Relaxed structures from a DFT study of a Si dangling bond (backed by two Si and one Ge) near the interface of HfO2/SiO2 on Si0.75Ge0.25(001) strained to Si

They can include metastable forms and reference structures, such as a clean host or a free molecule. Learned potentials proposed many of the starting structures, and made any amorphous part.

A reaction's end (Ge22H5Hf33O130Si100, charge -1), relaxed in r2SCAN:
290
Lattice="10.8885 0 0 0 10.8885 0 1.0626 -0.3853 38.1647" pbc="T T T"
O 2.829 2.767 0.053
O 8.298 8.135 0.101
Si 4.034 3.864 0.215
Si 9.462 9.273 0.193
Si 1.582 1.751 0.32
Si 1.985 7.061 0.289
Si 4.055 9.39 0.272
Si 7.192 6.983 0.393
Si 7.488 1.804 0.482
Si 9.128 3.572 0.477
Ge 2.813 0.059 1.532
Si 0.229 8.141 1.491
Si 8.5 0.052 1.627
Si 5.661 2.776 1.6
Si 3.056 5.507 1.63
Ge 5.575 8.183 1.62
Ge 8.29 5.393 1.723
Ge 0.055 2.758 1.754
Si 4.278 1.378 2.931
Ge 1.544 4.213 2.991
Si 9.794 6.793 2.955
Si 1.505 9.525 2.962
Ge 7.006 9.614 2.963
Si 6.902 4.094 3.125
Si 4.322 6.808 3.101
Si 9.753 1.296 3.165
Ge 8.389 8.162 4.344
Si 5.598 0.042 4.363
Ge 2.918 2.739 4.353
Si 8.331 2.715 4.418
Si 0.188 5.511 4.427
Si 2.898 8.202 4.359
Si 0.244 -0.042 4.462
Si 5.637 5.475 4.506
Si 6.959 1.369 5.743
Si 1.553 6.858 5.747
Si 1.573 1.37 5.799
Si 4.246 4.109 5.78
Si 9.719 4.099 5.772
Si 7.027 6.832 5.819
Si 9.728 9.524 5.77
Si 4.27 9.55 5.76
Ge 8.338 0.008 7.13
Ge 5.598 2.716 7.138
Si 2.952 0.044 7.16
Si 11.081 2.736 7.154
Ge 2.893 5.488 7.155
Si 8.395 5.474 7.166
Si 5.641 8.197 7.16
Ge 11.058 8.153 7.165
Si 9.717 1.375 8.521
Si 1.531 4.11 8.54
Ge 6.983 4.118 8.534
Si 4.302 6.824 8.545
Ge 1.557 9.572 8.541
Si 4.278 1.371 8.583
Si 9.71 6.805 8.592
Si 6.992 9.54 8.557
Si 5.674 0.028 9.934
Si 11.017 0.007 9.905
Ge 8.338 2.7 9.949
Si 2.932 2.797 9.895
Si 5.617 5.463 9.939
Si 11.088 5.457 9.941
Si 8.344 8.186 9.937
Ge 2.955 8.186 9.959
Si 1.54 1.394 11.124
Si 9.691 4.12 11.27
Si 1.552 6.814 11.326
Si 6.961 6.834 11.276
Si 4.361 9.568 11.305
Si 6.981 1.343 11.401
Si 4.294 4.108 11.361
Si 9.676 9.549 11.351
Ge 2.957 0.134 12.519
Ge 11.046 2.666 12.53
Si 2.978 5.55 12.704
Ge 8.325 5.489 12.671
Si 11.091 8.198 12.678
Si 8.302 -0.039 12.807
Si 5.619 2.704 12.777
Ge 5.682 8.199 12.762
Ge 1.561 4.076 13.87
Si 1.656 9.601 13.871
Si 9.748 1.323 14.043
Si 4.318 1.254 14.14
Si 6.968 4.108 14.122
Si 9.722 6.872 14.065
Si 4.216 6.942 14.2
Ge 6.94 9.582 14.385
Si 2.652 2.491 15.201
Si 10.906 5.227 15.203
Si 0.535 0.188 15.269
Si 8.697 2.989 15.286
Si 5.836 5.761 15.419
Si 3.315 8.856 15.358
Si 8.212 7.878 15.598
O 1.545 1.396 15.722
Si 5.092 10.505 15.7
O 9.804 4.117 15.78
O 7.056 6.753 15.871
H 0.772 5.839 16.317
O 8.152 2.23 16.631
O 3.044 3.317 16.555
O 11.163 10.266 16.685
O 2.441 8.648 16.793
O 5.159 5.345 16.852
O 8.861 8.103 17.112
Si 1.256 9.37 17.637
Si 7.867 2.699 18.144
Si 2.559 3.41 18.085
O 6.445 3.473 18.147
O 1.048 4.038 18.202
O 9.996 5.94 18.16
Si 5.306 4.615 18.267
Si 9.756 7.532 18.337
O 11.189 8.277 18.369
H 5.006 0.612 18.506
O 9.213 3.491 18.634
O 2.572 1.947 18.737
O 3.805 4.218 18.779
Si 10.48 4.519 18.777
O 1.937 10.271 18.809
H 4.858 0.979 19.136
O 7.593 1.437 19.091
O 5.931 5.56 19.439
Si 2.006 0.762 19.642
O 8.991 7.761 19.792
O 11.377 1.238 20.02
O 6.685 10.041 20.142
Si 7.526 0.53 20.405
O 10.707 4.733 20.363
O 9.089 0.199 20.736
Si 6.366 5.16 20.945
O 2.863 0.59 21.006
Si 10.375 1.007 21.233
O 7.811 4.511 21.243
Si 9.177 7.982 21.384
Hf 5.989 8.764 21.435
O 5.26 4.132 21.583
O 6.357 6.629 21.664
O 6.992 1.245 21.751
O 3.234 5.745 21.815
O 10.335 8.943 21.791
Hf 9.706 4.452 21.962
O 10.031 2.401 22.072
O 4.136 8.215 22.055
O 9.306 6.562 22.229
O 7.828 8.537 22.218
O 2.811 3.139 22.314
Si 3.865 4.348 22.334
O 1.534 7.685 22.308
O 11.088 0.279 22.5
Si 2.996 7.169 22.525
O 5.403 10.24 22.708
Hf 3.095 1.025 22.907
O 11.273 4.807 23.298
Hf 0.686 9.223 23.289
O 2.584 9.944 23.436
Hf 7.561 6.608 23.474
Hf 6.548 0.843 23.642
O 4.858 1.926 23.711
O 1.578 1.812 23.91
O 3.824 4.576 23.997
O 6.448 4.979 23.973
Hf 10.42 1.532 24.114
O 8.387 1.955 24.143
O 8.84 4.846 24.105
O 3.326 7.183 24.202
O 5.863 7.586 24.202
Hf 1.827 3.823 24.324
Hf 4.433 9.174 24.261
O 11.445 7.815 24.82
Hf 10.409 6.019 24.878
O 8.708 7.432 24.934
O 10.62 10.589 24.886
O 6.199 10.138 25.026
Hf 5.02 5.901 25.135
O 3.693 0.32 25.221
Hf 7.484 3.584 25.157
O 10.973 3.066 25.413
O 1.358 5.468 25.621
O 6.551 1.66 25.67
Hf 4.513 2.178 25.849
O 2.696 3.005 26.057
O 5.568 3.992 26.089
Hf 2.141 7.303 26.16
O 3.698 8.757 26.173
O 6.679 6.258 26.477
O 3.74 6.004 26.66
O 8.585 9.752 26.663
O 9.768 5.981 26.757
Hf 6.804 -0.255 26.883
Hf 8.279 7.568 26.924
Hf 10.505 10.402 26.937
O 1.437 0.76 27.003
O 1.266 9.106 27.02
Hf 3.006 10.459 27.049
O 7.976 3.739 27.052
O 9.903 1.434 27.177
Hf 0.922 2.701 27.304
O 4.672 0.889 27.5
O 6.469 8.815 27.698
Hf 6.49 4.899 28.038
O 1.929 6.891 28.222
O 9.956 7.933 28.164
O 7.244 1.121 28.324
O 10.369 3.897 28.348
Hf 8.857 2.478 28.519
O 2.216 3.781 28.471
O 4.881 3.668 28.619
Hf 3.364 5.457 28.644
O 8.005 6.156 28.697
Hf 9.936 5.84 28.894
O 5.206 6.382 28.996
O 2.755 9.704 29.018
O 10.599 10.319 29.023
Hf 0.816 8.496 29.125
Hf 5.575 1.866 29.343
O 0.903 1.854 29.497
O 7.279 3.451 29.546
Hf 5.744 8.322 29.529
O 5.391 10.479 29.81
O 3.706 1.495 30.039
Hf 2.336 2.957 30.346
O 11.047 6.921 30.259
O 9.255 1.862 30.416
O 2.883 5.1 30.531
O 7.362 8.196 30.506
Hf 10.878 0.475 30.731
Hf 3.588 10.352 30.668
O 9.517 4.65 30.879
O 4.386 8.46 31.035
O 0.896 9.346 31.034
O 5.829 2.49 31.381
Hf 7.907 3.227 31.537
O 1.926 0.84 31.746
O 1.032 3.671 31.799
Si 10.553 4.487 32.099
Si 7.689 8.39 32.076
O 3.479 3.364 32.217
O 7.05 4.914 32.209
O 9.149 7.826 32.341
Hf 11.142 7.853 32.288
O 9.859 0.08 32.422
O 2.37 7.197 32.403
O 7.441 9.936 32.453
Hf 2.489 5.168 32.606
Si 4.812 2.585 32.657
O 7.782 1.689 32.769
O 11.21 5.797 32.766
O 3.189 9.821 32.846
O 6.478 7.575 32.891
O 4.241 1.099 33.022
Si 8.385 0.231 33.066
Si 2.727 0.46 33.135
O 4.702 5.928 33.08
Hf 4.031 7.935 33.104
O 9.729 3.57 33.196
Si 6.352 5.922 33.226
O 5.42 3.305 33.988
O 11.171 8.711 34.074
O 1.901 0.767 34.45
O 2.418 5.177 34.566
O 7.163 5.824 34.638
O 8.237 0.048 34.688
Si 9.953 3.419 34.86
O 3.393 7.589 34.958
O 11.482 2.871 35.187
O 8.759 2.491 35.393
O 9.613 4.9 35.395
O 9.235 7.456 35.373
O 3.463 2.531 35.457
Si 5.09 2.785 35.519
Si 10.733 8.126 35.508
O 6.166 1.549 35.646
Si 1.931 1.95 35.572
Si 8.465 6.047 35.6
Si 2.416 6.428 35.59
Si 7.779 1.223 35.702
O 11.795 6.958 35.855
O 5.427 3.781 36.765
O 10.797 9.199 36.753
O 1.837 1.262 37.032
O 2.822 5.857 37.057
O 7.851 5.972 37.098
O 8.104 0.761 37.202
H 5.768 9.576 37.226
H 10.681 3.616 37.317
O 4.005 7.906 37.953

A reaction's end (Ge22H5Hf33O130Si100, charge -1), relaxed in r2SCAN:
290
Lattice="10.8885 0 0 0 10.8885 0 1.0626 -0.3853 38.1647" pbc="T T T"
O 2.856 2.745 0.049
O 8.328 8.112 0.104
Si 4.056 3.849 0.224
Si 9.484 9.257 0.207
Si 1.606 1.734 0.324
Si 2.008 7.041 0.297
Si 4.083 9.364 0.264
Si 7.215 6.967 0.405
Si 7.512 1.785 0.484
Si 9.155 3.551 0.476
Ge 2.84 0.032 1.521
Si 0.257 8.123 1.496
Si 8.521 0.035 1.633
Si 5.69 2.757 1.599
Si 3.077 5.488 1.637
Ge 5.6 8.168 1.626
Ge 8.318 5.37 1.723
Ge 0.08 2.739 1.759
Si 4.311 1.347 2.916
Ge 1.573 4.188 2.996
Si 9.824 6.767 2.952
Si 1.538 9.504 2.962
Ge 7.035 9.592 2.969
Si 6.932 4.07 3.125
Si 4.35 6.787 3.103
Si 9.78 1.275 3.167
Ge 2.953 2.701 4.334
Ge 8.419 8.132 4.338
Si 5.627 0.024 4.36
Si 8.361 2.693 4.421
Si 0.215 5.486 4.427
Si 2.928 8.181 4.362
Si 5.667 5.45 4.501
Si 0.274 10.823 4.457
Si 6.988 1.346 5.744
Si 1.581 6.833 5.745
Si 1.61 1.343 5.787
Si 4.276 4.069 5.759
Si 9.752 4.075 5.776
Si 7.06 6.801 5.814
Si 4.305 9.531 5.758
Si 9.756 9.496 5.76
Ge 8.372 -0.02 7.119
Si 0.236 2.704 7.141
Ge 5.632 2.702 7.136
Ge 2.922 5.439 7.129
Si 5.68 8.172 7.146
Si 2.984 0.02 7.156
Si 8.422 5.447 7.17
Ge 11.083 8.128 7.16
Si 9.764 1.344 8.494
Si 1.561 4.08 8.536
Ge 7.041 4.072 8.544
Si 4.347 6.765 8.491
Ge 1.6 9.53 8.529
Si 7.025 9.514 8.548
Si 4.32 1.341 8.571
Si 9.74 6.778 8.593
Si 5.701 -0.01 9.918
Si 11.053 -0.029 9.872
Si 2.978 2.779 9.884
Si 11.103 5.415 9.941
Si 5.67 5.451 9.905
Ge 3.001 8.107 9.904
Si 8.385 8.172 9.942
Ge 8.35 2.592 9.953
Si 1.536 1.393 11.082
Si 9.686 4.075 11.247
Si 4.366 9.521 11.247
Si 4.327 4.145 11.327
Si 1.571 6.788 11.304
Si 7 6.81 11.279
Si 9.725 9.541 11.356
Si 6.942 1.26 11.474
Ge 2.91 0.059 12.409
Ge 11.055 2.645 12.512
Si 5.704 2.82 12.711
Si 3.002 5.542 12.68
Ge 8.358 5.454 12.676
Ge 5.699 8.184 12.728
Si 11.12 8.159 12.668
Si 8.37 -0.056 12.83
Si 4.946 0.739 13.362
Ge 1.608 4.03 13.819
Si 1.685 9.565 13.858
Si 9.831 1.304 14.079
Si 9.797 6.793 14.073
Si 7.021 4.097 14.173
Si 4.281 6.882 14.181
Ge 7.108 9.441 14.364
H 4.099 2.262 15.051
Si 10.984 5.156 15.21
Si 0.671 0.199 15.273
Si 2.702 2.637 15.319
Si 8.752 2.953 15.326
Si 3.312 8.755 15.335
Si 5.117 10.386 15.328
Si 5.883 5.737 15.465
Si 8.304 7.775 15.627
O 1.823 1.306 15.658
O 9.875 4.067 15.818
O 7.11 6.704 15.961
H 0.854 5.756 16.331
H 5.269 0.157 16.664
O 8.189 2.231 16.69
O 2.776 3.544 16.658
O 11.281 10.323 16.715
O 2.518 8.656 16.819
O 5.12 5.371 16.876
O 8.929 8.113 17.126
Si 1.331 9.389 17.666
O 6.425 3.512 18.119
Si 7.843 2.732 18.18
Si 2.521 3.459 18.226
O 10.029 5.959 18.171
Si 5.294 4.651 18.296
Si 9.81 7.552 18.364
O 11.246 8.302 18.384
O 1.01 4.01 18.46
O 9.165 3.533 18.722
O 2.668 1.943 18.755
O 2.027 10.27 18.846
O 3.81 4.249 18.857
Si 10.431 4.561 18.886
O 7.489 1.487 19.129
O 5.945 5.586 19.46
Si 2.076 0.768 19.674
O 9.03 7.781 19.809
O 11.445 1.245 20.041
O 6.653 10.081 20.151
Si 7.53 0.55 20.421
O 10.612 4.867 20.455
O 9.117 0.241 20.652
O 2.929 0.603 21.039
Si 6.345 5.197 20.98
Si 10.395 1.026 21.22
O 7.774 4.533 21.303
Si 9.174 7.999 21.408
Hf 5.97 8.808 21.464
O 5.235 4.166 21.601
O 6.335 6.669 21.688
O 7.053 1.226 21.805
O 3.21 5.773 21.836
O 10.317 8.973 21.822
Hf 9.653 4.457 22.042
O 10.032 2.417 22.057
O 4.121 8.244 22.069
O 7.815 8.573 22.22
O 2.803 3.158 22.339
O 9.283 6.593 22.274
O 1.52 7.714 22.329
Si 3.845 4.378 22.358
O 11.073 0.298 22.505
Si 2.982 7.199 22.546
O 5.377 10.281 22.739
Hf 3.117 1.045 22.947
O 11.255 4.818 23.337
Hf 0.675 9.25 23.313
Hf 7.545 6.648 23.504
O 2.572 9.969 23.462
Hf 6.555 0.861 23.688
O 4.873 1.961 23.744
O 1.575 1.824 23.924
O 3.808 4.608 24.018
O 6.437 5.012 23.99
Hf 10.419 1.549 24.119
O 8.826 4.88 24.14
O 8.39 2.002 24.163
O 3.315 7.213 24.221
O 5.849 7.62 24.226
Hf 4.419 9.203 24.291
Hf 1.817 3.838 24.351
O 11.439 7.841 24.845
Hf 10.403 6.049 24.904
O 10.606 10.612 24.9
O 8.699 7.465 24.962
O 6.206 10.155 25.05
O 3.701 0.338 25.235
Hf 7.473 3.613 25.182
Hf 5.011 5.926 25.153
O 10.973 3.071 25.434
O 1.35 5.489 25.646
O 6.559 1.677 25.703
Hf 4.516 2.198 25.884
O 2.696 3.017 26.074
O 5.56 4.012 26.101
Hf 2.135 7.322 26.183
O 3.696 8.777 26.2
O 6.676 6.27 26.493
O 3.734 6.023 26.678
O 8.582 9.773 26.693
O 9.761 5.999 26.778
Hf 6.797 -0.241 26.916
O 1.436 0.774 27.012
Hf 8.272 7.588 26.953
O 1.261 9.122 27.041
Hf 10.501 10.421 26.957
O 7.972 3.758 27.074
Hf 3.002 10.475 27.076
O 9.904 1.45 27.205
Hf 0.918 2.713 27.327
O 4.676 0.893 27.519
O 6.468 8.819 27.716
Hf 6.487 4.915 28.06
O 1.93 6.909 28.243
O 9.95 7.946 28.19
O 7.247 1.134 28.35
O 10.368 3.914 28.364
Hf 8.856 2.496 28.543
O 2.216 3.794 28.486
O 4.882 3.67 28.624
Hf 3.358 5.471 28.661
O 7.998 6.171 28.718
Hf 9.93 5.853 28.918
O 5.203 6.389 29.012
O 2.751 9.723 29.038
O 10.599 10.333 29.038
Hf 0.811 8.509 29.146
Hf 5.58 1.88 29.366
O 0.906 1.864 29.506
O 7.278 3.467 29.567
Hf 5.745 8.327 29.55
O 5.397 10.484 29.824
O 3.709 1.503 30.052
O 11.05 6.928 30.275
O 9.26 1.879 30.434
Hf 2.339 2.965 30.361
O 2.89 5.105 30.546
O 7.362 8.194 30.523
Hf 10.882 0.486 30.748
Hf 3.596 10.361 30.687
O 9.516 4.663 30.892
O 4.384 8.465 31.047
O 0.889 9.354 31.052
O 5.829 2.501 31.395
Hf 7.909 3.237 31.56
O 1.928 0.846 31.756
O 1.031 3.679 31.807
Si 10.553 4.494 32.112
Si 7.689 8.393 32.093
O 3.478 3.367 32.232
O 7.051 4.925 32.221
Hf 11.143 7.859 32.309
O 9.858 0.087 32.432
O 2.371 7.201 32.416
O 9.15 7.832 32.357
O 7.441 9.943 32.456
Hf 2.49 5.173 32.622
Si 4.811 2.59 32.672
O 7.778 1.692 32.778
O 11.211 5.802 32.781
O 6.477 7.583 32.909
O 3.188 9.824 32.856
O 4.244 1.099 33.023
Si 8.383 0.234 33.075
Si 2.727 0.464 33.147
O 4.703 5.933 33.093
Hf 4.03 7.938 33.124
O 9.727 3.572 33.202
Si 6.353 5.928 33.244
O 5.427 3.305 33.999
O 11.176 8.714 34.09
O 1.903 0.767 34.46
O 2.422 5.173 34.576
O 8.238 0.044 34.693
O 7.167 5.827 34.651
Si 9.957 3.416 34.871
O 3.392 7.585 34.971
O 11.488 2.87 35.188
O 8.764 2.485 35.397
O 9.618 4.899 35.4
O 9.24 7.454 35.381
O 3.469 2.531 35.458
Si 5.098 2.783 35.532
Si 10.738 8.124 35.524
Si 1.938 1.951 35.583
Si 8.471 6.046 35.613
Si 2.417 6.421 35.605
Si 7.784 1.217 35.711
O 6.172 1.543 35.653
O 11.796 6.95 35.862
O 5.44 3.779 36.772
O 10.811 9.195 36.766
O 1.85 1.259 37.038
O 2.825 5.84 37.064
O 7.861 5.965 37.109
O 8.118 0.746 37.204
H 5.797 9.543 37.215
H 10.706 3.594 37.316
O 4.038 7.873 37.946

A reaction's end (Ge22H5Hf33O130Si100, charge -1), relaxed in r2SCAN:
290
Lattice="10.8885 0 0 0 10.8885 0 1.0626 -0.3853 38.1647" pbc="T T T"
O 2.857 2.752 0.06
O 8.328 8.119 0.11
Si 4.057 3.855 0.225
Si 9.486 9.263 0.204
Si 1.607 1.74 0.329
Si 2.009 7.051 0.298
Si 4.085 9.376 0.279
Si 7.217 6.972 0.405
Si 7.512 1.794 0.491
Si 9.155 3.561 0.486
Ge 2.842 0.046 1.537
Si 0.257 8.133 1.5
Si 8.525 0.041 1.635
Si 5.688 2.768 1.609
Si 3.08 5.497 1.638
Ge 5.604 8.172 1.631
Ge 8.319 5.381 1.732
Ge 0.083 2.747 1.765
Si 4.309 1.364 2.937
Ge 1.575 4.199 3
Si 9.826 6.779 2.962
Si 1.537 9.512 2.97
Ge 7.038 9.599 2.971
Si 6.933 4.081 3.134
Si 4.352 6.793 3.108
Si 9.783 1.281 3.172
Si 5.631 0.027 4.368
Ge 2.951 2.724 4.361
Si 8.363 2.7 4.426
Si 0.22 5.497 4.434
Ge 8.423 8.148 4.351
Si 2.93 8.187 4.367
Si 5.669 5.461 4.514
Si 0.276 10.833 4.469
Si 6.994 1.349 5.749
Si 1.607 1.355 5.805
Si 4.281 4.093 5.787
Si 9.755 4.082 5.778
Si 1.588 6.841 5.755
Si 7.062 6.817 5.825
Si 4.307 9.534 5.765
Si 9.763 9.508 5.777
Ge 8.376 -0.009 7.138
Ge 5.634 2.697 7.141
Si 2.991 0.029 7.161
Si 0.229 2.721 7.163
Ge 2.929 5.471 7.164
Si 8.432 5.457 7.17
Ge 0.207 8.136 7.17
Si 5.678 8.181 7.167
Si 9.759 1.354 8.53
Ge 7.027 4.092 8.533
Ge 1.604 9.552 8.539
Si 4.312 1.357 8.588
Si 1.569 4.091 8.552
Si 4.343 6.802 8.552
Si 9.749 6.785 8.595
Si 7.03 9.522 8.563
Si 5.709 0.015 9.933
Si 11.073 -0.012 9.904
Si 2.969 2.779 9.909
Si 5.659 5.431 9.936
Si 8.387 8.165 9.939
Ge 8.381 2.681 9.956
Si 11.124 5.439 9.95
Ge 2.996 8.168 9.962
Si 1.585 1.372 11.143
Si 9.736 4.097 11.283
Si 1.594 6.796 11.331
Si 7.005 6.797 11.265
Si 9.738 9.525 11.339
Si 4.4 9.556 11.304
Si 7.013 1.329 11.401
Si 4.337 4.088 11.373
Ge 3.009 0.118 12.543
Ge 11.092 2.647 12.552
Si 3.023 5.538 12.709
Ge 8.363 5.462 12.679
Ge 5.722 8.165 12.731
Si 11.142 8.179 12.689
Si 8.36 -0.058 12.765
Si 5.655 2.681 12.799
Ge 1.633 4.048 13.884
Si 1.704 9.583 13.894
Si 9.765 1.3 14.041
Si 7 4.095 14.14
Si 9.784 6.826 14.067
Si 4.379 1.219 14.181
Si 4.254 6.948 14.196
Ge 7.044 9.516 14.301
Si 2.692 2.457 15.238
Si 10.96 5.183 15.214
Si 0.546 0.168 15.266
Si 8.725 2.964 15.302
Si 5.866 5.769 15.417
Si 3.379 8.866 15.387
Si 8.275 7.842 15.576
O 1.51 1.417 15.701
Si 5.264 10.438 15.65
O 9.85 4.078 15.788
O 7.101 6.741 15.873
H 0.81 5.805 16.334
O 3.05 3.252 16.62
O 8.173 2.214 16.652
O 11.193 10.26 16.693
O 5.142 5.402 16.843
O 2.517 8.709 16.842
O 8.907 8.106 17.091
H 3.916 0.414 17.195
H 3.213 0.667 17.247
Si 1.286 9.386 17.663
Si 7.84 2.721 18.143
Si 2.56 3.421 18.143
O 6.432 3.52 18.08
O 1.037 4.024 18.221
O 10.003 5.937 18.158
Si 5.299 4.66 18.253
Si 9.784 7.534 18.327
O 11.229 8.261 18.363
O 9.188 3.499 18.655
O 3.799 4.282 18.782
Si 10.469 4.515 18.788
O 2.601 2.013 18.915
O 1.892 10.305 18.866
O 7.482 1.497 19.117
O 5.942 5.578 19.436
Si 1.982 0.781 19.724
O 9.003 7.775 19.773
O 11.352 1.267 20.071
O 6.6 10.098 20.15
Si 7.469 0.57 20.418
O 10.694 4.739 20.372
O 9.041 0.236 20.702
Si 6.349 5.186 20.95
O 2.829 0.557 21.083
Si 10.318 1.027 21.255
O 7.792 4.54 21.263
Si 9.169 8.001 21.368
Hf 5.958 8.797 21.45
O 5.241 4.157 21.585
O 6.329 6.656 21.667
O 6.974 1.264 21.79
O 3.212 5.759 21.83
O 10.329 8.959 21.773
Hf 9.691 4.471 21.973
O 9.984 2.422 22.095
O 4.111 8.235 22.071
O 9.291 6.586 22.225
O 7.814 8.564 22.191
O 2.809 3.145 22.343
Si 3.852 4.365 22.35
O 1.511 7.696 22.328
O 10.999 0.286 22.53
Si 2.974 7.183 22.54
O 5.369 10.267 22.734
Hf 3.096 1.032 22.968
O 11.261 4.821 23.307
Hf 0.655 9.237 23.3
Hf 7.548 6.625 23.468
O 2.549 9.949 23.478
Hf 6.533 0.857 23.679
O 4.859 1.961 23.752
O 1.547 1.818 23.915
O 3.81 4.601 24.011
O 6.437 5.002 23.98
Hf 10.393 1.543 24.14
O 8.827 4.862 24.11
O 8.365 1.97 24.17
O 3.311 7.199 24.216
O 5.851 7.605 24.206
Hf 1.812 3.833 24.332
Hf 4.413 9.182 24.277
O 11.424 7.828 24.834
Hf 10.395 6.03 24.889
O 8.69 7.443 24.938
O 10.602 10.599 24.911
O 6.184 10.147 25.048
Hf 5.01 5.92 25.143
O 3.681 0.343 25.228
Hf 7.471 3.604 25.167
O 10.961 3.086 25.428
O 1.347 5.482 25.63
O 6.542 1.669 25.707
Hf 4.51 2.197 25.885
O 2.684 3.013 26.063
O 5.559 4.011 26.095
Hf 2.127 7.315 26.168
O 3.688 8.77 26.189
O 6.669 6.268 26.489
O 3.73 6.018 26.67
O 8.57 9.761 26.681
O 9.753 5.991 26.766
Hf 6.786 -0.248 26.907
Hf 8.267 7.579 26.932
O 1.425 0.771 27.015
O 1.254 9.116 27.033
Hf 10.49 10.409 26.954
O 7.967 3.75 27.062
Hf 2.992 10.469 27.062
O 9.894 1.445 27.188
Hf 0.912 2.712 27.314
O 4.664 0.882 27.517
O 6.46 8.813 27.713
Hf 6.481 4.907 28.048
O 1.918 6.899 28.233
O 9.947 7.942 28.174
O 7.24 1.125 28.346
O 10.361 3.908 28.359
Hf 8.848 2.488 28.532
O 2.212 3.787 28.48
O 4.877 3.658 28.613
Hf 3.351 5.467 28.65
O 7.994 6.165 28.708
Hf 9.925 5.85 28.905
O 5.197 6.38 29.008
O 2.745 9.713 29.028
O 10.591 10.328 29.04
Hf 11.695 8.505 29.137
Hf 5.573 1.869 29.361
O 0.899 1.862 29.509
Hf 5.742 8.319 29.544
O 7.274 3.461 29.56
O 5.388 10.477 29.823
O 3.704 1.497 30.053
O 11.039 6.929 30.27
O 9.252 1.872 30.427
Hf 2.336 2.962 30.356
O 2.884 5.103 30.539
O 7.359 8.195 30.522
Hf 10.877 0.484 30.744
Hf 3.584 10.352 30.679
O 9.514 4.656 30.892
O 4.379 8.458 31.043
O 0.895 9.351 31.046
O 5.828 2.495 31.393
Hf 7.906 3.233 31.55
O 1.925 0.843 31.759
O 1.033 3.677 31.808
Si 10.552 4.491 32.111
Si 7.688 8.395 32.091
O 3.48 3.368 32.228
O 7.052 4.921 32.223
Hf 11.142 7.857 32.3
O 9.858 0.086 32.434
O 2.37 7.199 32.415
O 9.149 7.835 32.357
O 7.439 9.943 32.461
Hf 2.489 5.171 32.616
Si 4.811 2.589 32.67
O 7.781 1.694 32.781
O 11.21 5.801 32.777
O 6.478 7.581 32.908
O 3.19 9.824 32.855
O 4.242 1.102 33.033
Si 8.384 0.236 33.077
Si 2.728 0.462 33.146
O 4.704 5.931 33.093
Hf 4.032 7.937 33.117
O 9.733 3.57 33.206
Si 6.354 5.927 33.242
O 5.425 3.305 34
O 11.178 8.71 34.087
O 1.906 0.766 34.464
O 2.422 5.175 34.575
O 8.24 0.048 34.698
O 7.169 5.827 34.652
Si 9.96 3.417 34.872
O 3.395 7.589 34.969
O 11.49 2.869 35.199
O 8.767 2.489 35.405
O 9.621 4.899 35.404
O 9.243 7.455 35.386
O 3.471 2.533 35.468
Si 5.099 2.784 35.531
Si 10.741 8.124 35.521
Si 1.94 1.949 35.586
Si 8.473 6.046 35.612
Si 2.421 6.425 35.602
Si 7.787 1.221 35.714
O 6.174 1.547 35.659
O 11.8 6.953 35.868
O 5.441 3.781 36.775
O 10.812 9.197 36.765
O 1.853 1.258 37.044
O 2.834 5.851 37.065
O 7.866 5.966 37.112
O 8.118 0.755 37.212
H 5.799 9.56 37.233
H 10.707 3.606 37.327
O 4.036 7.89 37.959
